Task: estimate the r2SCAN+rVV10 result for the cubic AlAs(110)/orthorhombic InI(010) interface.
Answer: W_sep 0.487 J m⁻², minimum distance across the interface d_min 2.66 Å and dipole-induced potential shift at the interface 0.835 eV

Q: What does r2SCAN+rVV10 give for the orthorhombic YSi(111)/cubic LaSb(100) interface?
A: The W_sep is 1.33 J m⁻², the minimum distance across the interface d_min is 2.98 Å and the work function difference (YSi minus LaSb) is -0.223 eV.

Task: estimate the r2SCAN+rVV10 result for the cubic VN(100)/β-Mo2N(100) interface, fit 2.
Answer: W_sep 3.61 J m⁻², minimum distance across the interface d_min 2.10 Å and work function difference (VN minus Mo2N) -0.304 eV

Task: estimate the r2SCAN+rVV10 result for the A15 Nb3Te(111)/monoclinic V2O5(001) interface (remark: this method failed a lab check: work of separation).
Answer: W_sep 3.79 J m⁻²

Task: estimate the r2SCAN+rVV10 result for the α-Ta(110)/cubic ScPt3(110) interface.
Answer: W_sep 5.38 J m⁻², minimum distance across the interface d_min 2.57 Å and work function difference (Ta minus ScPt3) 0.175 eV

Q: What does r2SCAN+rVV10 give for the cubic CaO(100)/monoclinic ZrO2(110) interface, fit 2?
A: The W_sep is 1.16 J m⁻², the minimum distance across the interface d_min is 2.13 Å and the dipole-induced potential shift at the interface is -1.54 eV.

Q: What does r2SCAN+rVV10 give for the PbFCl-type LaSF(001)/rhombohedral Cs2O(10-14) interface?
A: The W_sep is 0.364 J m⁻², the minimum distance across the interface d_min is 3.49 Å and the dipole-induced potential shift at the interface is 2.36 eV.

Task: estimate the r2SCAN+rVV10 result for the cubic TiW(100) [bcc (100)]/rhombohedral CdCl2(0001) interface, fit 2 (remark: this method failed a lab check: work of separation).
Answer: W_sep 1.09 J m⁻²

Task: estimate the r2SCAN+rVV10 result for the cubic LiI(100)/cubic LaN(100) interface.
Answer: W_sep 0.451 J m⁻², minimum distance across the interface d_min 1.99 Å and dipole-induced potential shift at the interface 0.209 eV

Q: What does r2SCAN+rVV10 give for Fm-3m KCl(100) on P42/m PdS(001)?
A: The W_sep is 0.463 J m⁻², the minimum distance across the interface d_min is 2.50 Å and the dipole-induced potential shift at the interface is -1.42 eV.

Q: What does r2SCAN+rVV10 give for the cubic LiI(110)/tetragonal CuGaS2(110) interface?
A: The W_sep is 0.369 J m⁻², the minimum distance across the interface d_min is 2.40 Å and the dipole-induced potential shift at the interface is -0.922 eV.

Task: estimate the r2SCAN+rVV10 result for the hexagonal MoSe2(0001)/trigonal CaI2(0001) interface.
Answer: W_sep 0.204 J m⁻², minimum distance across the interface d_min 3.80 Å and dipole-induced potential shift at the interface 0.128 eV

Task: estimate the r2SCAN+rVV10 result for Sb2Te3 (2L) (remark: this method failed a lab check: work of separation).
Answer: work of separation W_sep 0.323 J m⁻²

Task: estimate the r2SCAN+rVV10 result for the orthorhombic Pb2OClF(001)/hexagonal CdSe(11-20) interface.
Answer: W_sep 0.522 J m⁻², minimum distance across the interface d_min 2.27 Å and dipole-induced potential shift at the interface -0.245 eV

Q: What does r2SCAN+rVV10 give for P-3m1 La2O2S(0001) on P-3m1 CaMg2N2(0001)?
A: The W_sep is 0.651 J m⁻², the minimum distance across the interface d_min is 2.14 Å and the dipole-induced potential shift at the interface is -0.288 eV.

Q: What does r2SCAN+rVV10 give for the monoclinic GeS2(001)/tetragonal SnO2(110) interface?
A: The W_sep is 0.295 J m⁻², the minimum distance across the interface d_min is 2.69 Å and the dipole-induced potential shift at the interface is -0.433 eV.

Q: What does r2SCAN+rVV10 give for the cubic LaS(100)/fluorite-type NiSi2(110) interface?
A: The W_sep is 1.76 J m⁻², the minimum distance across the interface d_min is 2.83 Å and the work function difference (LaS minus NiSi2) is -2.69 eV.

Task: estimate the r2SCAN+rVV10 result for R-3 ZnTiO3(10-14) on P2/c MgWO4(110).
Answer: W_sep 1.43 J m⁻², minimum distance across the interface d_min 2.09 Å and dipole-induced potential shift at the interface 0.803 eV

Task: estimate the r2SCAN+rVV10 result for the orthorhombic SrHfO3(001)/cubic CdS(110) interface.
Answer: W_sep 1.25 J m⁻², minimum distance across the interface d_min 2.33 Å and dipole-induced potential shift at the interface -0.869 eV

Q: What does r2SCAN+rVV10 give for the B1 NaI(100)/tetragonal Ba2OTe(001) interface?
A: The W_sep is 0.235 J m⁻², the minimum distance across the interface d_min is 3.19 Å and the dipole-induced potential shift at the interface is 0.0188 eV.

Task: estimate the r2SCAN+rVV10 result for P-3m1 ZrTe2(0001) on P63mc CdBr2(0001) (remark: this method failed a lab check: work of separation).
Answer: W_sep 0.255 J m⁻²

Task: estimate the r2SCAN+rVV10 result for the tetragonal InGaSb2(100) [zincblende (110)]/cubic CdTe(110) interface.
Answer: W_sep 0.917 J m⁻², minimum distance across the interface d_min 2.71 Å and dipole-induced potential shift at the interface -0.0372 eV

Task: estimate the r2SCAN+rVV10 result for the 4H-CdBr2(0001) [4H polytype]/monoclinic In6S7(101) interface.
Answer: W_sep 0.189 J m⁻², minimum distance across the interface d_min 3.31 Å and dipole-induced potential shift at the interface -0.297 eV

Task: estimate the r2SCAN+rVV10 result for the hexagonal Ti(10-11)/cubic ScF3(110) interface (remark: this method failed a lab check: work of separation).
Answer: W_sep 1.42 J m⁻²